Simulation summary

* P63/mmc GaS(0001) on Fd-3m Si(110), fit 2: r²SCAN+rVV10 with HSE06 band edges valence band lineup (GaS measured from Si) -0.750 eV, conduction band lineup (GaS measured from Si) 0.412 eV
* Fm-3m BaO(100) on I-42d CuAlS2(110): r²SCAN+rVV10 with HSE06 band edges valence band lineup (BaO measured from CuAlS2) -0.508 eV, conduction band lineup (BaO measured from CuAlS2) -0.417 eV
* AuCo/a-ZrO2 interface: r2SCAN (remark: a learned potential made the glass) vacuum work function of the separated metal slab 4.86 eV, rigid work of separation 0.897 J/m²
* rhombohedral Al2O3(01-12)/orthorhombic CdP2(010) junction, lattice match 2: r²SCAN+rVV10 interfacial work of separation 0.584 J/m², shortest interfacial contact distance 2.40 Å, dipole potential step across the interface 0.0233 eV
* MAX-phase V2GaC(10-10)/cubic ZnTe(110) junction: r²SCAN+rVV10 shortest interfacial contact distance 2.20 Å, dipole potential step across the interface 0.119 eV
* tetragonal Ta2Ni(101)/monoclinic NdS2(100) junction: r²SCAN+rVV10 shortest interfacial contact distance 2.31 Å, dipole potential step across the interface -0.249 eV
* rhombohedral CuRhO2(01-12)/defect chalcopyrite ZnAl2Te4(100) interface, lattice match 2: r²SCAN+rVV10 with HSE06 band edges valence band lineup (CuRhO2 measured from ZnAl2Te4) -0.256 eV, conduction band lineup (CuRhO2 measured from ZnAl2Te4) -0.161 eV
* hexagonal SrAs(10-10)/tetragonal LaOCl(001) junction: r²SCAN+rVV10 interfacial work of separation 0.618 J/m², shortest interfacial contact distance 2.79 Å, dipole potential step across the interface -0.596 eV
* P-62m Pd2Si(10-10) on Fd-3m C(110), fit 2: r²SCAN+rVV10 shortest interfacial contact distance 1.97 Å
* monolayer MoSSe (S side down) on Au(100): r²SCAN+rVV10 unrelaxed W_sep 0.753 J/m², interfacial spacing 2.63 Å, WF of the contact 5.18 eV, ΔE_vac on adding the sheet -0.959 eV
* C11b TaNi2(001)/SnSe(010) [Cmcm] junction: r²SCAN+rVV10 (remark: this method failed a lab check: work of separation) interfacial work of separation 1.49 J/m²
* P21/c Pt5Se4(001) on P31c Si3N4(10-10): r²SCAN+rVV10 (remark: this method failed a lab check: work of separation) interfacial work of separation 1.28 J/m²
* Ni3Ti2Zn (P-3m1): r2SCAN modulus of rigidity 58 GPa, modulus of elasticity 155 GPa
* WTe2/WSeTe vdW heterojunction: HSE06 with r²SCAN's spin-orbit shift calculated E_g(WSeTe) 1.49 eV, calculated E_g(WTe2) 1.14 eV
* I4/mmm Pt2Si(100) on Cmcm LaRh(010): r²SCAN+rVV10 interfacial work of separation 2.70 J/m², shortest interfacial contact distance 2.61 Å, work function difference (Pt2Si minus LaRh) 2.44 eV
* rhombohedral GeTe(11-20)/tetragonal CdSnAs2(110) interface: r²SCAN+rVV10 with HSE06 band edges valence band lineup (GeTe measured from CdSnAs2) 0.594 eV, conduction band lineup (GeTe measured from CdSnAs2) 1.11 eV
* tetragonal Cu2CdGeSe4(001)/cubic GaAs(100) junction: r²SCAN+rVV10 interfacial work of separation 1.23 J/m², shortest interfacial contact distance 2.33 Å, dipole potential step across the interface -0.597 eV
* CdI2/PtTeSe vdW heterojunction: r²SCAN+rVV10 binding energy per unit area 11.5 meV/Å^2, interlayer spacing 3.63 Å, interlayer dipole step -0.161 eV
* tetragonal Pb2ZrTiO6(110) [perovskite (100)]/tetragonal ZnGa2Te4(100) junction: r²SCAN+rVV10 interfacial work of separation 0.289 J/m², shortest interfacial contact distance 2.99 Å, dipole potential step across the interface 0.215 eV
* tetragonal Bi2O2Se(103)/orthorhombic Bi2TeO6(111) interface: r²SCAN+rVV10 with HSE06 band edges valence band lineup (Bi2O2Se measured from Bi2TeO6) 1.64 eV, conduction band lineup (Bi2O2Se measured from Bi2TeO6) -0.375 eV
* WSTe/PtS2 vdW heterojunction: r²SCAN+rVV10 with HSE06 band edges (remark: unreliable, as it has next to no gap; this method failed a lab check: barrier for holes) valence band lineup (PtS2 measured from WSTe) -2.12 eV
* cubic SrTiO3(110)/cubic Mg2Si(111) junction: r²SCAN+rVV10 interfacial work of separation 0.941 J/m², shortest interfacial contact distance 1.95 Å, dipole potential step across the interface 0.550 eV
* tetragonal CuAlSe2(101)/α-CaF2(111) interface, lattice match 2: r²SCAN+rVV10 with HSE06 band edges valence band lineup (CuAlSe2 measured from CaF2) 5.34 eV, conduction band lineup (CuAlSe2 measured from CaF2) -1.84 eV
* In0.125Ga0.875As/Al0.0625Ga0.9375As0.5625P0.4375 on GaAs(001): HSE06 with spin–orbit coupling conduction band lineup (Al0.0625Ga0.9375As0.5625P0.4375 measured from In0.125Ga0.875As) 0.423 eV, valence band lineup (In0.125Ga0.875As measured from Al0.0625Ga0.9375As0.5625P0.4375) 0.223 eV, calculated E_g(In0.125Ga0.875As) 1.09 eV, calculated E_g(Al0.0625Ga0.9375As0.5625P0.4375) 1.73 eV